Simulation summary

formula, symmetry, system, theory, remark, result
Ti5CN4, "C2/m, no. 12", applied [001]–[010] shear of +0.75%, GFN1-xTB (tight binding), -, energy relative to the unstrained cell 0.167 meV/atom; shear stress 0.797 GPa
ordered CdSe0.5Te0.5, "P3m1, no. 156", -3% axial strain in the [1-100] direction, PBEsol, -, "energy relative to the unstrained cell 3.604 meV/atom; uniaxial stress, positive in tension -1.157 GPa"
ordered Sc0.6In0.4N, "I4/mmm, no. 139", +1.5% axial strain in the [001] direction, SevenNet-0 (machine-learned potential), -, "energy relative to the unstrained cell 1.959 meV/atom; uniaxial stress, positive in tension 3.402 GPa"
ordered CuIn0.5Ga0.5Se2, "I-4, no. 82", +1% (001) biaxial strain, PBE, -, "energy relative to the unstrained cell 0.829 meV/atom; mean in-plane stress, positive in tension 0.626 GPa"
ordered Mg0.5Zn0.5O, "R-3m, no. 166", -3% (0001) biaxial strain, SevenNet-0 (machine-learned potential), -, "energy relative to the unstrained cell 18.00 meV/atom; mean in-plane stress, positive in tension -10.17 GPa"
Fe7PtPd6, "P4/mmm, no. 123", +0.75% (001) biaxial strain, EAM (force field), -, "energy relative to the unstrained cell 0.554 meV/atom; mean in-plane stress, positive in tension 0.862 GPa"
ordered Sn0.25Ge0.75, "P-6m2, no. 187", "+2% biaxial strain parallel to (0001), zero out-of-plane strain", r2SCAN, -, "energy relative to the unstrained cell 8.628 meV/atom; mean in-plane stress, positive in tension 2.800 GPa"
LaYO3, P3m1, -1.2% biaxial strain in the (0001) plane, PET-OMat-S (machine-learned potential), -, "energy relative to the unstrained cell 3.403 meV/atom; mean in-plane stress, positive in tension -3.042 GPa"
GeSi2N4, "Pm, no. 6", "under uniaxial strain of +1.5% in the [010] direction, other dimensions fixed", PBE, doubtful, energy relative to the unstrained cell 3.527 meV/atom
NiAu, "C2/m, no. 12", -1% (100) biaxial strain, EAM (force field), -, "energy relative to the unstrained cell 2.151 meV/atom; mean in-plane stress, positive in tension -2.515 GPa"
cubic double perovskite Sr2CrReO6, -, -3% (111) biaxial strain, CHGNet 0.3.0 (machine-learned potential), -, "energy relative to the unstrained cell 15.55 meV/atom; mean in-plane stress, positive in tension -7.105 GPa"
TiSiC2, "P3m1, no. 156", "under uniaxial strain of -2.4% in the [1-100] direction, other dimensions fixed", MACE-MPA-0 (machine-learned potential), -, "energy relative to the unstrained cell 6.446 meV/atom; uniaxial stress, positive in tension -7.262 GPa"
trigonal Se, P3121, "+3% biaxial strain in the (0001) plane, other dimensions held", MACE-MPA-0+D3(BJ) (machine-learned potential), -, "energy relative to the unstrained cell 5.746 meV/atom; mean in-plane stress, positive in tension 0.986 GPa"
Cs2NaFeF6, "Fm-3m, no. 225", "-4.5% biaxial strain parallel to (001), zero out-of-plane strain", PBEsol, doubtful, energy relative to the unstrained cell 26.12 meV/atom
Ti4MoAl3, "Cm, no. 8", -2% (100) biaxial strain, PET-OMAD-S (machine-learned potential), -, "energy relative to the unstrained cell 8.471 meV/atom; mean in-plane stress, positive in tension -4.455 GPa"
wurtzite MgO, -, +3% (11-20) biaxial strain, SCAN, -, "energy relative to the unstrained cell 11.32 meV/atom; mean in-plane stress, positive in tension 5.640 GPa"